DFT results

A neutral Sn-on-Ag antisite (next to 10 Ag and 2 Sn) in Ag7Sn [Fm-3m] (Sn-rich environment, 32 atoms per supercell) was studied in BEEF-vdW (remark: doubtful: it includes the strain energy of another functional's geometry), where its defect formation enthalpy ΔHf equals 0.66 eV.

The (11-20) surface of Ba2Pt6GeAs [R-3m] (6.7 Å film) was studied in HSE06 hybrid DFT (remark: doubtful: it includes the strain energy of another functional's geometry), where its surface formation energy equals 0.86 J m-2.

CsInBiH [P3m1] was studied in PET-MAD-S 1.6 (machine-learned potential), where its min. optical phonon freq. at Γ (imag. as negative) equals 53.76 cm-1.

Within HSE06 hybrid DFT, a neutral interstitial C atom in Nb5Ga2Sb [I4/mcm] (calculated in a cell of 32 atoms) is found to have a density of states N(E) averaged over approximately EF ± 0.4 eV of 0.285 states/eV per atom.

Within r2SCAN meta-GGA, the TiRuAgAl(1 0 0) surface [I-4m2] (3.7-Å-thick slab) (remark: doubtful) is found to have a density of states N(E) averaged over approximately EF ± 0.2 eV of 0.462 states/eV per atom.

The (001) surface of Rb3AuSn4 [Pmmn] (13.1 Å film) was studied in HSE06 hybrid DFT, where its EA equals 2.86 eV.

Ti3WNi2 [P4/mmm] was studied in r2SCAN meta-GGA, where its average volume per atom equals 14.3 Å³ per atom.

Within HSE06 hybrid DFT, a (100)-oriented film of SrPtAuSn2 (with a thickness of about 9 Å, orientation given in the ordered crystal's own axes) (remark: doubtful) is found to have a density of states N(E) averaged over approximately EF ± 0.2 eV of 0.423 states/eV per atom.

Within OFR2, a Ti dopant on a Ta site (site 1 of 4) in Ta2CN [P-6m2] (dopant: Ti, 12.5%) is found to have a density of states N(E) averaged over approximately EF ± 0.4 eV of 0.520 states/eV per atom, an electron spin polarization in an energy window around EF of 3.11 %, a total spin moment ms of the cell of 1.151 Bohr magnetons and a largest local spin magnetic moment μ_spin of 0.622 Bohr magnetons.

Within rMS-RPBEl, the Ta2MoGa(1 1 0) surface [P4/mmm] (7.0-Å-thick slab) is found to have an E_vac − EF of 4.78 eV.

CuGa2AsSe2 [Cmc21] was studied in DFT (PBEsol) (remark: without LO-TO splitting), where its maximum zone-center phonon frequency (no LO-TO splitting) equals 273 cm-1.

Within DFT (PBEsol), an In dopant on an Al site in Cr3Si-type Mo3Al (dopant: In, 6.25%) is found to have a density of states N(E) averaged over approximately EF ± 0.4 eV of 0.450 states/eV per atom.

Li3TaNb2Co3Al3 [Imm2] was studied in PET-OMat-S+D3(BJ) (machine-learned potential), where its formation energy from the elements equals -0.39 eV atom⁻¹.

Within SevenNet-0 (machine-learned potential), Ti3VCo4 [P4/mmm] is found to have a min. optical phonon freq. at Γ (imag. as negative) of -30.65 cm-1.

A neutral Al-on-Ir antisite in IrCoNi2Al4 [I4mm] (calculated in a cell of 32 atoms) was studied in HSE06 hybrid DFT, where its density of states N(E) averaged over approximately EF ± 0.4 eV equals 0.326 states/eV per atom.

Within HSEsol, the (10-10) surface of In3P2As [P63mc] (10.9 Å film) is found to have a calculated band-gap energy of 1.41 eV.